| formula | case | functional | remark | 298 K reaction enthalpy [eV] |
|---|---|---|---|---|
| the reaction Ru(CH2CHCHCH2)(PhEt)(g) + 4 NH3(g) → Ru(s) + PhEt(g) + 4 HCN(g) + 7 H2(g) | PhEt: ethylbenzene | CCSD(T) with measured sublimation enthalpies | - | 5.65 |
| reaction IrCp(CO)2(g) + 9/4 H2(g) → Ir(s) + 3/4 CpH(g) + 2 CO(g) + 5/4 CH4(g) | - | ωB97M(2) with measured sublimation enthalpies | the same calculation in ωB97M-V missed its lab check | 0.19 |
| reaction MoO2(acac)2(g) + chd(g) → Mo(s) + C6H6(g) + 4 CH3CHO(g) + 2 CO(g) | acac: acetylacetonate, chd: 1,3-cyclohexadiene | ωB97M-V with measured sublimation enthalpies | this method missed its lab check | 2.63 |
| reaction RhCl(PF3)2(g) + 2 O3(g) → Rh(s) + 2 POF3(g) + 1/2 Cl2(g) + 2 O2(g) | - | ωB97M(2) with measured sublimation enthalpies | the same calculation in ωB97M-V missed its lab check | -8.84 |
| the reaction TiCl4(g) + 13 AlH(CH3)2(g) → Al3Ti(s) + 6 Al(CH3)3(g) + 4 Al(CH3)2Cl(g) + 13/2 H2(g) | - | ωB97M(2) with measured sublimation enthalpies and rev-vdW-DF2's formation energy of the solid | the same calculation in ωB97M-V missed its lab check | -7.74 |
| reaction Pt(acac)2(g) + 3 SiH2I2(g) → PtSi(s) + 2 CH3C(O)CHCCH2(g) + 2 SiI2(g) + H2(g) + 2 H2O(g) + 2 HI(g) | acac: acetylacetonate | CCSD(T) with measured sublimation enthalpies and rev-vdW-DF2's formation energy of the solid | - | 4.24 |
| the reaction 3 IrF6(g) + 19/6 Si3H8(g) → Ir3Si5(s) + 9/2 SiF4(g) + 38/3 H2(g) | - | ωB97M(2) with measured sublimation enthalpies and rev-vdW-DF2's formation energy of the solid | the same calculation in ωB97M-V missed its lab check | -51.99 |
| reaction Ti(N(CH3)2)3Cp(g) + 1/2 [AlCl3]2(g) + 7/2 H2(g) → TiAl(s) + CpH(g) + 3 HN(CH3)2(g) + 3 HCl(g) | - | ωB97M-V with measured sublimation enthalpies and rev-vdW-DF2's formation energy of the solid | this method missed its lab check | 4.57 |